Calculated properties

formula & symmetry & measured & method & remark & formation enthalpy [eV per atom] \\
\hline
NpSbTe & P4/nmm & - & r2SCAN meta-GGA & - & -1.11 \\
CN$_{4}$Ru$_{2}$Ta$_{3}$ & P3m1 & - & BEEF-vdW & - & -0.21 \\
InLuO$_{3}$ & R3c & - & r2SCAN meta-GGA & - & -2.81 \\
Al$_{6}$AsGa$_{2}$N$_{4}$Sb$_{3}$ & Cm & - & DFT-LDA & doubtful: it includes the strain energy of another functional's geometry & -0.56 \\
CoRh6Pd & P4/mmm & - & DFT (PBEsol) & - & 0.07 \\
OsTeSe & P2/m & - & optB88-vdW & doubtful: it includes the strain energy of another functional's geometry & -0.05 \\
Ag$_{2}$S$_{2}$SnTe$_{2}$Zn & P1 & - & MACE-MPA-0 (machine-learned potential) & - & -0.23 \\
TiFe2Si & Fm-3m & - & r2SCAN meta-GGA & - & -0.51 \\
RuTa$_{7}$ & I4/mmm & - & r2SCAN meta-GGA & - & -0.15 \\
Mn2Nb2Cr3Ru & Pmmm & - & MACE-MPA-0 (machine-learned potential) & - & 0.04 \\
Mn2AlZn & P4/mmm & - & DFT-LDA & - & 0.03 \\
TiRuNi3Si3 & Amm2 & - & DFT (PBEsol) & - & -0.59 \\
MnFe2Ni8 & C2/m & - & DFT (PBEsol) & - & -0.05 \\
Ca$_{2}$LaNaSe$_{4}$ & Cmmm & - & PBEsol+D3 & doubtful: it includes the strain energy of another functional's geometry & -1.99 \\
Ag$_{2}$AsBiSe$_{4}$ & Imma & - & DFT-LDA & doubtful: it includes the strain energy of another functional's geometry & -0.13 \\
CsLaO$_{6}$Ti$_{2}$ & P4/mmm & - & DFT (PBEsol) & - & -3.06 \\
CoGe$_{4}$Ni$_{2}$Pd & Pm & - & DFT (PBEsol) & - & -0.39 \\
ZrHfO4 & R-3m & - & r2SCAN meta-GGA & - & -3.80 \\
MnMoVW & P4$_{2}$/mmc & - & DFT-LDA & doubtful: it includes the strain energy of another functional's geometry & -0.07 \\
AlInTe$_{3}$ & R3m & - & PET-OMat-S+D3(BJ) (machine-learned potential) & - & -0.29 \\
Au$_{6}$CrHf & P4/mmm & - & DFT-LDA & not the ground state; doubtful: it includes the strain energy of another functional's geometry & -0.05 \\
Tl2MnF4 & I4/mmm & - & r2SCAN meta-GGA & - & -2.36 \\
MnTe$_{2}$ & C2/m & MnTe2 (Pa-3): formation enthalpy = -125.6 kJ/mol & HSE06 hybrid DFT & doubtful: it includes the strain energy of another functional's geometry & -0.31 \\
Al2Te5 & C2/c & - & rev-vdW-DF2 & doubtful: it includes the strain energy of another functional's geometry & -0.31 \\
MoTaTi$_{2}$ & P4/mmm & - & MS1 & doubtful: it includes the strain energy of another functional's geometry & 0.04 \\
Al$_{4}$TaZr & F$\bar{4}$3m & - & SCAN & - & -0.37 \\
tetragonal HgO & - & HgO (yellow, Pnma): formation enthalpy = -90.46 kJ/mol (298 K) & PBEsol+D3(BJ) & - & -0.26 \\
CuIr$_{4}$NiW$_{2}$ & P4/nmm & - & DFT (PBEsol) & - & -0.21 \\
Hf3ZrO8 & P-4m2 & - & r2SCAN meta-GGA & - & -3.85 \\
HfNiSi3 & Cmmm & - & DFT (PBEsol) & - & -0.62 \\
Fe$_{3}$Mn & R$\bar{3}$m & - & DFT-LDA & doubtful: it includes the strain energy of another functional's geometry & 0.07 \\
Ca$_{3}$CoO & Pm$\bar{3}$m & - & r2SCAN meta-GGA & - & -1.05 \\